the reactant complex of the gas-phase oxidative addition IrCl(CO)2 + CH4 → IrH(CH3)Cl(CO)2 (singlet) was studied in r2SCAN-D4//ωB97X-D3(BJ) (remark: not checked against measurements), where its H(298 K) − ΣH(free reactants, 298 K) equals -30.8 kJ/mol.
Within HSE06, the K_Bi defect in rhombohedral Bi2Se3 (R-3m) is found to have a d_min(K–Se), q = 0 of 3.10 Å, an off-centre displacement of the K atom at charge 0 of 0.37 Å, a d_min(K–Se), q = -2 of 3.12 Å and an off-centre displacement of the K atom at charge -2 of 0.07 Å.
Within rev-vdW-DF2, an ordered monolayer of the phosphonic acid C8H19O3P (R-PO(OH)2 → RPO3H* + ½ H2, R = octyl) on clean β-Mo2N-structure W2N(001), tetragonal phase (Γ = 3.64 molecules nm⁻², 2/cell) (remark: this kind of calculation missed its lab check; such tilts were far too large) is found to have an average chain tilt angle with respect to the surface normal of 46.5 deg.
Within r2SCAN, the Pb_Al defect in InAlP2 (P-4m2) is found to have a lead Bader net charge at a total defect charge of +1 of 0.78 e, a lead Bader net charge at a total defect charge of 0 of 0.73 e and a lead Bader net charge at a total defect charge of -1 of 0.69 e.
Within r2SCAN molecular dynamics, one impact of a neutral 5 eV F atom on Si(100)-(2×1) surface with all dimers doubly occupied by Br (one per dimer atom) (incident along the surface normal, on a trajectory passing 0.93 Å from the Br atom 2.1 Å above the top and 0.70 Å from the Si atom at the top, substrate at 0 K, depth measured down from the topmost host atom, negative above it) (remark: one trajectory, not a mean) is found to have a potential energy gained by the system at time 1.2 fs of -0.46 eV, a potential energy gained by the system at time 9.6 fs of -0.56 eV, a potential energy gained by the system at time 18 fs of -0.71 eV, a potential energy gained by the system at time 26.4 fs of 0.62 eV, a potential energy gained by the system at time 30.9 fs of 2.39 eV and a potential energy gained by the system at time 38.3 fs of 0.40 eV.
the reaction of the NH2O⁻ anion with Si(GeH3)2(OH)–GeH3 (model compound for SiGe) that cleaves the Si–Ge linkage in water (extra explicit waters: 3, etchant: 1 M, mechanism: associative) was studied in PBE0-D3(BJ)/SMD//B3LYP-D4 (remark: this method missed its lab check; the vibrations don't confirm a saddle), where its free energy of the second transition state (Si–Ge bond breaking) relative to the isolated reactants at 25 °C equals 6.9 kJ/mol.
Within DD-r2SCAN, the C_O defect in hexagonal La2O3 (P-3m1) (N↑ − N↓ equivalent to 2 μB at q = 0 and 1 μB at q = -1) (remark: the host also self-traps holes; such values missed their lab check) is found to have an emission bandwidth at 0 K for hole capture by a center of charge -1 of 0.41 eV.
Within PBEsol, the band of the symmetric C-H stretch of CH3 bonded to Al (one mode per cell) at the reacting site after the step SiMe3* → SiMe2* + Me* (earlier: SiMe3(NMe2) dissociates at its bond to NMe2) on bare aluminum (111) substrate (1.1 nm² per periodic cell) (remark: the product may have lower forms) is found to have an avg. bond length (stretching bonds) of 1.106 Å.
The reaction O-Ta(NMe2)4* + O3 → O-Ta(NMe2)3(NMeCH2-OOOH)* (oxidant's insertion; following O-H* + Ta(NMe2)5 → O-Ta(NMe2)4* + HNMe2; the grafted Ta is bonded to one O of the surface) on alpha-cristobalite SiO2 (101) surface, single silanol coverage 4.9 /nm² (in-plane supercell area 1.63 nm²) was studied in HSE06-D3(BJ)//r2SCAN+rVV10 (remark: not checked against measurements), where its reaction energy relative to the separated reactants equals -2.29 eV.
Within PBEsol on HSE06 geometries, the Ga_Al–B_Al center in 2H-AlN (charge +1, spin 1/2, about C1 symmetry, nucleus: Al with 4 N at 1.86 to 1.88 Å, 1.88 Å from the atom with the most spin, the lower in isotropic coupling's size of 2 such) (remark: the isotropic part lacks core polarization) is found to have a ²⁷Al Fermi contact coupling A_iso of -23.9 MHz and a ²⁷Al anisotropic hyperfine constant b (A∥ = a + 2b) of 0.92 MHz.
1L CuInP2Se6 (CuInP2S6 prototype) (biaxial strain ε = -1%, optimized from a polar starting geometry, P↑) was studied in LDA (remark: not checked against measurements), where its lattice constant equals 6.240 Å, its height difference h between the uppermost and lowermost atomic planes equals 3.47 Å, its out-of-plane 2D polarization (positive upward) equals 2.82 pC/m, its voltage of the top-side vacuum with respect to the bottom-side vacuum equals 0.318 V and its mean in-plane 2D stress, positive if tensile equals -1.04 N/m.
Within r2SCAN, S at a vacancy trap on the N sublattice of TaN (P-62m) (S adjacent to 5 Ta and 2 N) is found to have a partial charge on sulfur from Bader analysis of -1.30 e and a S Bader volume of 15.0 Å3.
the first intermediate in the aqueous oxidation of the Ge-Ge bond of GeH(OH)2-GeH3 (a cluster model of germanium) by H2O2 with HF (3 further explicit waters, etchant at 1 mol/L, its parts already together, multistep oxidation; at this point: adduct) was studied in B3LYP-D4/C-PCM, where its Ge-Ge bond distance (bond to the leaving group) equals 2.438 Å.
An O atom (bonded to 3 Ga and 1 Zn; 3.18 Å from the defect) at interstitial H (charge -1; as a hydroxyl; nearest metals Ga at 2.4 Å, Ga at 2.5 Å, Ga at 2.6 Å, Ga at 2.8 Å and Zn at 3.0 Å) in non-crystalline Ga-Zn oxide of metal composition Ga:Zn = 2:1 was studied in r2SCAN (remark: such values missed their lab check; a learned potential made the glass; metals trap two of the electrons; includes a lasting rearrangement of the glass), where its C_Q (e²qQ/h) of ¹⁷O equals 2.60 MHz and its EFG asymmetry parameter η equals 0.71.
Within ωB97M-V/SMD//B3LYP-D4, the second transition state in the aqueous cleavage of the Si-Si bond of Si(SiH3)(OH)2-SiH3 (a cluster model of silicon) by HF2⁻ (no further explicit waters, etchant at 1 mol/L, associative path; at this point: Si-Si breaks and 2 H transfers) is found to have a Wiberg bond index of the Si–Si bond to the leaving group of 0.12, a partial charge on the central Si from IAO population analysis of 1.56 e and an IAO charge on the leaving Si of -0.29 e.
Within binary-encounter-Bethe (BEB) theory on G0W0 levels//ωB97X-D3(BJ), gaseous ZrH2Cl2 (name: dichlorodihydridozirconium) (remark: not checked against measurements) is found to have a ⟨σ_ion v⟩ for Maxwellian electrons at kT_e = 2 eV of 2.4e-16 m³/s, a ⟨σ_ion v⟩ for Maxwellian electrons at kT_e = 3 eV of 2.4e-15 m³/s, a ⟨σ_ion v⟩ for Maxwellian electrons at kT_e = 5 eV of 1.7e-14 m³/s and a ⟨σ_ion v⟩ for Maxwellian electrons at kT_e = 10 eV of 8.9e-14 m³/s.
Within ωB97M-V/SMD//B3LYP-D4, the aqueous cleavage of the Si-N bond of Si(OH)3-NHSiF3 (a cluster model of silicon nitride) by OH⁻ (3 further explicit waters, etchant at 1 mol/L, associative path) (remark: this method missed its lab check; no saddle was found, so a constrained structure stands in for it) is found to have a free energy of the second transition state (Si–N bond breaking) relative to the isolated reactants at 25 °C of 34.6 kJ/mol.
Re on Ti's site in amorphous Ti47N33O20 (mean over sites) was studied in RPBE on r2SCAN geometries (remark: not checked against measurements; a learned potential made the glass; the electronic state varies in some hops; sites were chosen for an easy hop of the host's atom), where its Em into a neighbouring V_Ti equals 1.79 eV and its vacancy-hop activation energy relative to Ti self-diffusion (migration barrier difference minus binding energy) equals 0.87 eV.
Within LAK on r2SCAN geometries, an O atom (bonded to 2 In and 2 Zn; 2.81 Å from the defect) at an O vacancy holding two H (charge 0; as two H on metals; the missing O was bonded to 2 In and 2 Zn; nearest metals Zn at 2.1 Å, In at 2.3 Å, In at 2.5 Å, In at 3.0 Å and Zn at 3.3 Å) in non-crystalline In-Zn oxide of metal composition In:Zn = 2:1 (remark: such values missed their lab check; a learned potential made the glass; includes a lasting rearrangement of the glass; the sign means little, as η is near 1) is found to have a C_Q (e²qQ/h) of ¹⁷O of -2.63 MHz.
atomic Ni on NiSi2(111), Si termination, precovered by 15.6 Si per nm² (slab cell with a surface area of 1.15 nm²) was studied in rev-vdW-DF2, where its closest Ni(ads)–Si(surf) contact equals 2.28 Å.
The Hf_Al–Hf_Al center in theta-Al2O3 (C2/m) (charge +1, spin 1/2, on the Al site with 6 O at a mean 1.93 Å and the Al site with 6 O at a mean 1.93 Å, about Cs symmetry, nucleus: Al with 4 O at 1.74 to 1.78 Å, 3.28 Å from the atom with the most spin, mean of 2 alike) was studied in PBEsol on HSE06 geometries (remark: the sign means little, as η is near 1), where its quadrupole coupling constant CQ(²⁷Al) equals 8.19 MHz.
C diffusion along the coincidence interface of Ru(0001) with Ta-terminated WC-type TaN(0001) (commensurate 16:13 interface supercell, rotated 13.9°, TaN strained 2.2%/2.2%) was studied in RPBE (remark: the same calculation in r2SCAN missed its lab check; an idealized interface), where its Em of interstitial C along [2-1-10] equals 2.62 eV and its Em of interstitial C along [01-10] equals 2.62 eV.
Within r2SCAN ΔSCF, a Ga atom (with a share of the trapped electrons; neighbours O at 1.86, 1.87 and 1.92 Å; nearest metal Ga at 2.62 Å; 1.56 Å from the defect) at an O vacancy (charge 0; the missing O was bonded to 3 Ga and 1 Zn; nearest metals Ga at 1.6 Å, Ga at 1.7 Å, Ga at 2.1 Å, Zn at 2.4 Å and Ga at 3.1 Å) in non-crystalline Ga-Zn oxide of metal composition Ga:Zn = 1:2 (remark: not checked against measurements; a learned potential made the glass) is found to have an EB(Ga 2p) − ⟨EB(Ga 2p, defect-free film)⟩ of -0.26 eV.
Within r2SCAN+rVV10, anatase TiO2 with 1 Sc for Ti and 1 Sb for Ti in 16 formula units (lowest arrangement found, stress-free, space group Pm) (remark: not checked against measurements) is found to have a normalised weight w_O at the valence band edge of 0.97 and a relative contribution of Ti orbitals to the CB edge of 0.97.